{"compound": "Ac₂CdMnO₆", "space_group": "C2/m", "method": "r2SCAN+U", "mean Bader charge (Cd) [e]": 1.30, "mean Bader charge (Mn) [e]": 1.99, "mean Bader charge (Ac) [e]": 2.28, "mean Bader charge (O) [e]": -1.31}
{"compound": "AgBi₅S₈", "space_group": "F4̄3m", "method": "r2SCAN+rVV10", "mean Bader charge (Ag) [e]": 0.49, "mean Bader charge (Bi) [e]": 1.38, "mean Bader charge (S) [e]": -0.92}
{"compound": "NaTl₂PuCl₆", "space_group": "P2₁/c", "method": "r2SCAN+U", "mean Bader charge (Na) [e]": 0.89, "mean Bader charge (Tl) [e]": 0.78, "mean Bader charge (Pu) [e]": 2.06, "mean Bader charge (Cl) [e]": -0.75}
{"compound": "LiCl·2H2O", "space_group": "P21/c", "method": "r2SCAN+rVV10", "mean Bader charge (Li) [e]": 0.91, "mean Bader charge (O) [e]": -1.27, "mean Bader charge (H) [e]": 0.60, "mean Bader charge (Cl) [e]": -0.79}
{"compound": "HfPd₉In₂", "space_group": "P4/mmm", "method": "DFT (r2SCAN)", "mean Bader charge (Hf) [e]": 1.87, "mean Bader charge (Pd) [e]": -0.39, "mean Bader charge (In) [e]": 0.83}
{"compound": "SrIrSi", "space_group": "Cmce", "method": "DFT (r2SCAN)", "mean Bader charge (Sr) [e]": 1.45, "mean Bader charge (Ir) [e]": -2.42, "mean Bader charge (Si) [e]": 0.98}
{"compound": "DyHg", "space_group": "Pm3̄m", "method": "DFT (r2SCAN)", "mean Bader charge (Dy) [e]": 1.54, "mean Bader charge (Hg) [e]": -1.54}
{"compound": "Hf₂TaNi", "space_group": "P4/mmm", "method": "DFT (r2SCAN)", "mean Bader charge (Hf) [e]": 1.07, "mean Bader charge (Ta) [e]": -0.78, "mean Bader charge (Ni) [e]": -1.36}
{"compound": "SrPb2I6", "space_group": "C2/m", "method": "r2SCAN+rVV10", "mean Bader charge (Sr) [e]": 1.53, "mean Bader charge (Pb) [e]": 1.00, "mean Bader charge (I) [e]": -0.59}
{"compound": "MnCo₂", "space_group": "Cmmm", "method": "DFT (r2SCAN)", "mean Bader charge (Mn) [e]": 0.45, "mean Bader charge (Co) [e]": -0.23}
{"compound": "Pd₈AuSb₂", "space_group": "Cm", "method": "DFT (r2SCAN)", "mean Bader charge (Pd) [e]": -0.15, "mean Bader charge (Au) [e]": -0.21, "mean Bader charge (Sb) [e]": 0.70}
{"compound": "Rb₆CaO₄", "space_group": "P6₃mc", "method": "DFT (r2SCAN)", "mean Bader charge (Rb) [e]": 0.77, "mean Bader charge (Ca) [e]": 1.46, "mean Bader charge (O) [e]": -1.52}
{"compound": "Ba2OSe", "space_group": "Pmn21", "method": "r2SCAN+rVV10", "mean Bader charge (Ba) [e]": 1.44, "mean Bader charge (O) [e]": -1.47, "mean Bader charge (Se) [e]": -1.41}
{"compound": "Ca₄BiAsN", "space_group": "I4mm", "method": "r2SCAN+rVV10", "mean Bader charge (Ca) [e]": 1.39, "mean Bader charge (Bi) [e]": -1.75, "mean Bader charge (As) [e]": -1.94, "mean Bader charge (N) [e]": -1.89}
{"compound": "Ra2As6O11", "space_group": "P1", "method": "DFT (r2SCAN)", "mean Bader charge (Ra) [e]": 1.72, "mean Bader charge (As) [e]": 1.73, "mean Bader charge (O) [e]": -1.26}
{"compound": "TaCoNi₁₄", "space_group": "Amm2", "method": "DFT (r2SCAN)", "mean Bader charge (Ta) [e]": 1.27, "mean Bader charge (Co) [e]": -0.08, "mean Bader charge (Ni) [e]": -0.09}